Computed values

ordered Cd₀.₈Zn₀.₂O [R3m, rhombohedral], valence-band holes; HSE06 + SOC; maximum PF/τ at 300 K 7.8 ×10¹⁰ W/(m K² s); maximum PF/τ at 600 K 25 ×10¹⁰ W/(m K² s); maximum PF/τ at 900 K 45 ×10¹⁰ W/(m K² s)
barium hexatitanate [P1̄, triclinic], mobile electrons; HSE06 + SOC (remark: The electrons are so heavy that they may hop rather than move in bands, which the calculation assumes); maximum PF/τ at 600 K 13 ×10¹⁰ W/(m K² s); maximum PF/τ at 900 K 13 ×10¹⁰ W/(m K² s)
Zn5SeS4 [P3m1], holes; HSE06 + SOC; maximum PF/τ at 300 K 2.0 ×10¹⁰ W/(m K² s); maximum PF/τ at 600 K 7.1 ×10¹⁰ W/(m K² s); maximum PF/τ at 900 K 13 ×10¹⁰ W/(m K² s)
calcium-ferrite-type CaGa2O4 [Pnma], holes; r2SCAN + SOC; maximum PF/τ at 600 K 24 ×10¹⁰ W/(m K² s); maximum PF/τ at 900 K 29 ×10¹⁰ W/(m K² s)
trigonal potassium lithium sulfate, valence-band holes; r2SCAN + SOC; maximum PF/τ at 600 K 23 ×10¹⁰ W/(m K² s); maximum PF/τ at 900 K 21 ×10¹⁰ W/(m K² s)
K2B2S7 [C2/c], holes; HSE06 + SOC; maximum PF/τ at 300 K 5.9 ×10¹⁰ W/(m K² s); maximum PF/τ at 600 K 9.8 ×10¹⁰ W/(m K² s); maximum PF/τ at 900 K 12 ×10¹⁰ W/(m K² s)
dibarium trisilicate [P2₁, monoclinic], valence-band holes; HSE06 + SOC (remark: The holes are so heavy that they may hop rather than move in bands, which the calculation assumes); maximum PF/τ at 300 K 1.3 ×10¹⁰ W/(m K² s); maximum PF/τ at 600 K 1.2 ×10¹⁰ W/(m K² s); maximum PF/τ at 900 K 1.2 ×10¹⁰ W/(m K² s)
Mo₃WTe₂Se₆ [P3m1, trigonal], mobile electrons; r2SCAN + SOC (remark: The undoped crystal's own electrons and holes change the coefficient by 10 μV/K or more up to 10¹⁸ per cm³ at 600 K and up to 10¹⁹ at 900 K, and the second set's often at heavier doping and lower temperature too. Those values hang on the gap, and on giving electrons and holes the same relaxation time. r2SCAN usually makes a gap too narrow. HSE06 gives these bands a gap of 0.83 eV); peak thermoelectric power factor per relaxation time at 300 K for a thermopower magnitude of 100 μV/K or more 8.5 ×10¹⁰ W/(m K² s)